First-principles data

optB88-vdW run on HfZr₄Zn(110) (space group P4/mmm), 6.6 Å thick layer (remark: doubtful: it includes the strain energy of another functional's geometry) finished: E_surf = 1.62 J m⁻²
BLYP run on LiAuS₂(100) (space group C2/m), 16.8 Å thick layer (remark: doubtful: it includes the strain energy of another functional's geometry) finished: E_surf = 0.03 J m⁻²
PET-OMat-S (machine-learned potential) run on TaIr₂(001) (space group I4₁/amd), 12.0 Å thick layer finished: E_surf = 2.91 J m⁻²
DFT (PBEsol) run on K₂SrCd₂O₄(010) (space group C2/m), 5.6 Å thick layer finished: E_surf = 0.63 J m⁻²
DFT (PBEsol) run on MoIr₄Cu₃Al₄(100) (space group C2), 4.1 Å thick layer finished: E_surf = 2.51 J m⁻²
rMS-RPBEl run on LuVO3 (space group Pnma), (001) surface, 7.7 Å film (remark: doubtful: it includes the strain energy of another functional's geometry) finished: E_surf = 1.35 J m⁻²
EAM (force field) run on Ti₃Ta(100) (space group Imm2), 5.6 Å thick layer finished: E_surf = 1.67 J m⁻²
DFT (PBEsol) run on MnFe₂Ga(100) (space group Immm), 8.8 Å thick layer finished: E_surf = 2.26 J m⁻²
HISS+SOC run on RhSbO4 (space group I41md), (110) surface, 11.6 Å film (remark: doubtful: it includes the strain energy of another functional's geometry) finished: E_surf = 1.78 J m⁻²
r2SCAN-L run on mercury sulfide(001) (space group P4₂/mnm), 12.5 Å thick layer (remark: doubtful: it includes the strain energy of another functional's geometry) finished: E_surf = 0.27 J m⁻²
HISS run on V11Fe (space group Immm), (001) surface, 18.6 Å film (remark: doubtful: it includes the strain energy of another functional's geometry) finished: E_surf = 2.86 J m⁻²
hybrid DFT (HSE06) run on BaMnP (space group P4/nmm), (100) surface, 7.5 Å film (remark: doubtful: it includes the strain energy of another functional's geometry) finished: E_surf = 0.68 J m⁻²
DFT (r2SCAN) run on CsMo3S3 (space group P63/m), (0001) surface, 8.8 Å film finished: E_surf = 0.92 J m⁻²
DFT-LDA run on sodium hexafluoroscandate(001) (space group P2₁/c), 8.1 Å thick layer (remark: doubtful: it includes the strain energy of another functional's geometry) finished: E_surf = 0.59 J m⁻²
DFT (PBEsol) run on ZrPtSi(101̄0) (space group P6̄2m), 15.1 Å thick layer finished: E_surf = 2.33 J m⁻²
PBEsol+SOC run on CoAl₅(101̄0) (space group P3̄m1), 12.1 Å thick layer finished: E_surf = 1.23 J m⁻²